DFT results

We ran rigid-ion Morse (force field) on ZrSi₂O₆ (C222, No. 21) ((100) plane strained biaxially by -3%) and found that its E_strain is 13.70 meV per atom and its mean biaxial stress (tension positive) is -3.995 GPa.
When ordered WS₀.₅Se₁.₅ (P6̄m2, No. 187) (ε_[112̄0] = -3%, uniaxial) is calculated with PBE+D3(BJ), the E_strain is 11.96 meV per atom and the stress along the uniaxial loading direction (positive for tension) is -6.904 GPa.
We ran GFN1-xTB (tight binding) on rock-salt AgCl (Fm-3m) (+2.4% biaxial strain in the (111) plane) and found that its E_strain is 1.227 meV per atom and its mean biaxial stress (tension positive) is 0.393 GPa.
We ran GFN1-xTB (tight binding) on ordered Si₀.₅Sn₀.₅ (P3m1, No. 156) ((112̄0) plane strained biaxially by +1%) and found that its E_strain is 1.669 meV per atom and its mean biaxial stress (tension positive) is 0.951 GPa.